Q: What does HSE06 at r2SCAN's lattice give for a pair made of antimony at a substitutional site and carbon in an interstitial position in diamond cubic silicon (charge -1, Cs symmetry)?
A: The mean bond length d_C–Si from the defect C to its 3 nearest Si atoms (64-atom host supercell, 1×1×1 k-mesh) is 1.778 Å.

Q: What does PBEsol ΔSCF on r2SCAN+rVV10 geometries give for a surface O atom (bonded to 2 Hf, and to Si of the adsorbate; 0.1 Å above the adsorbate-free surface's top heavy atom) beside reacted SiMe2(NMe2)2 (split into C4H12NSi (on Hf and O) and C2H6N (on Hf)) on HfO2(-111) (monoclinic, clean surface) (coverage 0.76 per nm²) (remark: its lab check passed, but had no case like this; other products may be lower)?
A: The O 1s BE (vs. E_vac of the adsorbate-free surface, one-point calibration to experiment) is 536.48 eV and the O 1s core-level shift with respect to the substrate line is 0.82 eV.

Task: estimate the ωB97M-V/C-PCM//B3LYP-D4 result for H3O⁺-mediated Si–N hydrolysis in the SiN_x cluster model Si(NH2)2F-NHSiH3 in aqueous acid (3 further explicit waters, etchant at 1 mol/L, associative path) (remark: this method missed its lab check; the change with temperature is unreliable; probably overstates the barrier, as another protonated group would leave first; ωB97M-V's Si-N barriers are far below those from measured etch rates).
Answer: common logarithm of the transition-state theory (TST) rate per bond per second in 1 molar etchant at 80 °C 6.4 and common logarithm of the transition-state theory (TST) rate per bond per second in 1 molar etchant at 160 °C 7.3

Task: estimate the ωB97X-D3(BJ) result for the vapor-phase ligand metathesis of BBr3 with Zn(C2H5)2 giving BBr2CH2CH3 and Zn(C2H5)Br.
Answer: reaction entropy ΔSr (298 K, 1 bar) 3.2 J/(mol K) and ΔZPE_rxn 4.6 kJ/mol